Computed values

crystal & space group & theory & remark & result \\
\hline
CsAg$_{2}$SnCl$_{8}$ & P$\bar{1}$ & HSE06 & - & calculated least direct gap 0.74 eV; calculated band gap with spin-orbit coupling 0.71 eV \\
TlAgCeBr$_{6}$ & P$\bar{3}$1c & HSE06 & - & calculated least direct gap 1.46 eV; calculated band gap with spin-orbit coupling 1.28 eV; calculated least direct gap with spin-orbit coupling 1.28 eV \\
C$_{10}$H$_{8}$Cl$_{2}$O$_{3}$ & Cc & HSE06 & - & calculated least direct gap 4.06 eV; calculated band gap with spin-orbit coupling 3.72 eV \\
Cu$_{2}$ZnO$_{4}$ & Pbcm & r²SCAN & - & calculated least direct gap 0.52 eV \\
PbCd$_{4}$O$_{5}$ & I4/m & HSE06 & - & calculated least direct gap 2.66 eV; calculated band gap with spin-orbit coupling 1.46 eV; calculated least direct gap with spin-orbit coupling 2.31 eV \\
CsBaNbS4 & P21/m & HSE06 & - & calculated least direct gap 3.31 eV; calculated band gap with spin-orbit coupling 3.23 eV \\
Ca(OH)$_{2}$ & C2/c & HSE06 & - & calculated least direct gap 6.25 eV; calculated band gap with spin-orbit coupling 6.25 eV \\
C6H14N4 & C2/c & HSE06 & - & calculated least direct gap 4.29 eV; calculated band gap with spin-orbit coupling 4.22 eV \\
CsKAu$_{4}$P$_{2}$ & I$\bar{4}$m2 & HSE06 & - & calculated least direct gap 1.24 eV; calculated band gap with spin-orbit coupling 1.08 eV; calculated least direct gap with spin-orbit coupling 1.08 eV \\
Fe$_{5}$Si$_{3}$O$_{12}$ & Cc & r2SCAN+U & - & calculated least direct gap 1.77 eV \\
RaSi$_{7}$P$_{10}$ & P1 & HSE06 & - & calculated least direct gap 1.54 eV; calculated band gap with spin-orbit coupling 1.44 eV; calculated least direct gap with spin-orbit coupling 1.54 eV \\
HoYGeI$_{2}$ & P3m1 & r2SCAN+rVV10 & 4f levels left out & calculated least direct gap 0.73 eV; calculated band gap with spin-orbit coupling 0.19 eV; calculated least direct gap with spin-orbit coupling 0.71 eV \\
C9H6Cl4N4O2 & P-1 & HSE06 & - & calculated least direct gap 1.90 eV; calculated band gap with spin-orbit coupling 1.82 eV \\
C$_{17}$H$_{20}$O & Cc & HSE06 & - & calculated least direct gap 4.56 eV; calculated band gap with spin-orbit coupling 4.51 eV \\
RbAgBeBr$_{4}$ & P2$_{1}$/m & HSE06 & - & calculated least direct gap 4.41 eV; calculated band gap with spin-orbit coupling 4.34 eV \\
Sn(SO$_{3}$)$_{2}$ & P2$_{1}$/c & HSE06 & - & calculated least direct gap 4.66 eV; calculated band gap with spin-orbit coupling 4.38 eV; calculated least direct gap with spin-orbit coupling 4.66 eV \\
Ca(AsF6)F & P-1 & HSE06 & - & calculated least direct gap 7.39 eV; calculated band gap with spin-orbit coupling 7.39 eV \\
CaFeO(AsO4) & P212121 & HSE06 & - & calculated least direct gap 3.38 eV \\
KPdPaS3 & Cmcm & HSE06 & - & calculated least direct gap 1.71 eV; calculated band gap with spin-orbit coupling 1.40 eV; calculated least direct gap with spin-orbit coupling 1.54 eV \\
BaErAgTe$_{3}$ & Cmcm & r2SCAN+rVV10 & 4f levels left out & calculated least direct gap 1.31 eV; calculated band gap with spin-orbit coupling 0.74 eV; calculated least direct gap with spin-orbit coupling 1.11 eV \\
Tl$_{5}$Hg$_{2}$I$_{4}$Br$_{5}$ & I4/mcm & HSE06 & - & calculated least direct gap 2.83 eV; calculated band gap with spin-orbit coupling 2.64 eV; calculated least direct gap with spin-orbit coupling 2.67 eV \\
Cs$_{2}$CaCe$_{2}$S$_{6}$ & C2/m & HSE06 & - & calculated least direct gap 2.56 eV; calculated band gap with spin-orbit coupling 2.39 eV \\
Mn$_{3}$(PO$_{4}$)$_{2}$ & P2$_{1}$/c & HSE06 & - & calculated least direct gap 4.93 eV \\
Bi$_{14}$O$_{20}$(SeO$_{4}$) & P1 & HSE06 & - & calculated least direct gap 3.84 eV; calculated band gap with spin-orbit coupling 3.46 eV; calculated least direct gap with spin-orbit coupling 3.49 eV \\